{"formula": "amorphous HfO₂ with 6.7 OH per 100 Å² of surface", "case": "reaction O-[C3H9Si]* + Hf(NMe2)4 → O-Hf(NMe2)3* + [C3H9Si]NMe2 (Hf(NMe2)4 = tetrakis(dimethylamido)hafnium) at a full inhibitor layer of hexamethyldisilazane (bound by SiMe3(NHSiMe3) + H* → SiC3H9* + SiC3H11N; 2.5 per nm²), less one molecule per cell,, supercell area of 1.19 nm²", "xc": "rev-vdW-DF2//r²SCAN+rVV10", "remark": "not checked against measurements; from a constrained structure, not a true saddle; one patch of a glass that a learned potential made; other bonds change too", "transition-state energy relative to the separated reactants [eV]": 0.05, "activation energy from the adsorbed state [eV]": 0.96}
{"formula": "Si₂₇C₁₈O₄₅H₅₄ model of porous organosilicate glass (SiCOH) with two methyls for every three silicon atoms", "case": "reaction Si-O + HBr → Si-Br + H-O of one molecule with one Si-O bond, for one 1.64 Å Si–O bond selected for low transition-state energy, attacked Si coordinated by 3 O and 1 C, leaving O by 2 Si, Si–O–Si angle 128°", "xc": "rev-vdW-DF2 on r²SCAN+rVV10 geometries", "remark": "barely checked against measurements; the glass is a bond-switching model; probably about 0.2 eV too low, to judge by coupled cluster on molecules", "ΔE‡ (relative to the separated gas molecule and glass) [eV]": 0.71, "activation energy relative to the molecule's lowest-energy state next to the bond [eV]": 0.99}